Computed values

1. clean (111) surface of iridium, surface Ir atom (bonded to 9 Ir, and to I of the adsorbate; level with the adsorbate-free surface's top heavy atom; one of 3 alike) beside reacted HI (split into I (on Ir) and H (on Ir)), at a coverage of 0.98/nm²: RPBE ΔSCF on r²SCAN+rVV10 geometries (remark: its lab check passed, but had no case like this; other products may be lower) Ir 4f7/2 XPS peak position on a Fermi-referenced binding-energy scale calibrated with one measured line 60.45 eV, ΔBE(Ir 4f7/2) vs. the substrate peak -0.36 eV
2. hydroxylated α-Al2O3(0001), with 15.3 bridging OH per nm², Ir atom (in C10H14IrO4; bonded to 3 O, and to 3 O of the surface) of the adsorbed product of the step O-H* + Ir(acac)3 → O-Ir(acac)2* + Hacac, coverage 0.73 per nm²: PBEsol ΔSCF on r²SCAN+rVV10 geometries (remark: its lab check passed, but had no case like this; its calibration, in a metal, may not carry over; the product may have lower forms; less sure for a transition metal in a compound) Ir 4f7/2 XPS binding energy referred to the vacuum level of the surface before adsorption and calibrated to a single measured peak 66.26 eV